Simulation summary

ωB97X-D3(BJ) gives gaseous CHF2Cl (name: chlorodifluoromethane) an angle between the C–F and C–H bonds of 110 deg.